Simulation summary

An O atom (neighbours Zn at 1.92 Å (which has 4 O), Zn at 2.01 Å (5 O), In at 2.03 Å (6 O), In at 2.54 Å (5 O)) in amorphous In-Ga-Zn oxide (In:Ga:Zn = 2:1:3) (defect-free, quenched sample 4, 1 eV broadening, energy scale calibrated to ZnO's measured peak) was studied in r²SCAN with a full core hole (remark: not checked against measurements; a learned potential made the glass), where its peak cross-section of the O K-edge absorption (1st of 2 peaks) equals 0.96 Mb and its peak cross-section of the O K-edge absorption (2nd of 2 peaks) equals 0.83 Mb. Within r²SCAN with a full core hole, an O atom (neighbours Ga at 1.86 Å (which has 4 O), Ga at 1.89 Å (4 O), In at 2.17 Å (4 O); 2.4 Å from the defect) at an O vacancy (charge 0; the missing O was bonded to 2 In and 1 Ga; nearest metals In at 1.4 Å, In at 2.3 Å, Ga at 2.4 Å, In at 3.1 Å and Zn at 3.2 Å) in a-InGaZnO4 (cooling rate 3 K/ps) (broadening of 1 eV, energy axis shifted so the ZnO peak matches experiment) (remark: not checked against measurements; a learned potential made the glass) is found to have a peak cross-section of the O K-edge absorption (1st of 3 peaks) of 1.03 Mb, a peak cross-section of the O K-edge absorption (2nd of 3 peaks) of 0.94 Mb and a peak cross-section of the O K-edge absorption (3rd of 3 peaks) of 0.41 Mb. An O atom (neighbours Ga at 1.86 Å (which has 4 O), Ga at 1.90 Å (5 O), Ga at 2.13 Å (5 O), Zn at 2.15 Å (3 O); 3.45 Å from the defect) at an O vacancy (charge 0; the missing O was bonded to 2 Ga and 1 Zn; nearest metals Zn at 1.6 Å, Ga at 1.7 Å, Ga at 1.7 Å, Ga at 3.2 Å and Ga at 3.7 Å) in amorphous GaZnO_x (Ga/Zn = 5/1) (broadening of 1 eV, energy axis shifted so the ZnO peak matches experiment) was studied in LAK with a full core hole on r²SCAN geometries (remark: not checked against measurements; a learned potential made the glass), where its peak cross-section of the O K-edge absorption (1st of 2 peaks) equals 1.17 Mb and its peak cross-section of the O K-edge absorption (2nd of 2 peaks) equals 0.82 Mb. An O atom (of a hydroxyl; neighbours In at 2.20 Å (which has 6 O), In at 2.20 Å (7 O), In at 2.48 Å (6 O); H at 0.989 Å; 0.99 Å from the defect) at interstitial H (charge +1; as a hydroxyl; nearest metals In at 2.5 Å, In at 2.6 Å, Ga at 2.6 Å, In at 3.0 Å and In at 3.3 Å) in amorphous InGaO_x (In/Ga = 2/1) (broadening of 1 eV, energy axis shifted so the ZnO peak matches experiment) was studied in LAK with a full core hole on r²SCAN geometries (remark: not checked against measurements; a learned potential made the glass), where its peak cross-section of the O K-edge absorption (1st of 3 peaks) equals 1.00 Mb, its peak cross-section of the O K-edge absorption (2nd of 3 peaks) equals 1.01 Mb and its peak cross-section of the O K-edge absorption (3rd of 3 peaks) equals 1.15 Mb. An O atom (of a hydroxyl; neighbours Ga at 1.90 Å (which has 4 O), Ga at 2.15 Å (6 O), In at 2.59 Å (5 O); H at 0.986 Å; 0.99 Å from the defect) at interstitial H (charge +1; as a hydroxyl; nearest metals Ga at 2.3 Å, Ga at 2.7 Å, In at 2.7 Å, Ga at 2.8 Å and Ga at 2.9 Å) in amorphous InGaO_x (In/Ga = 1/2) (broadening of 1 eV, energy axis shifted so the ZnO peak matches experiment) was studied in LAK with a full core hole on r²SCAN geometries (remark: not checked against measurements; a learned potential made the glass; includes a lasting rearrangement of the glass), where its peak cross-section of the O K-edge absorption (1st of 4 peaks) equals 0.81 Mb, its peak cross-section of the O K-edge absorption (2nd of 4 peaks) equals 1.02 Mb, its peak cross-section of the O K-edge absorption (3rd of 4 peaks) equals 1.07 Mb and its peak cross-section of the O K-edge absorption (4th of 4 peaks) equals 1.12 Mb.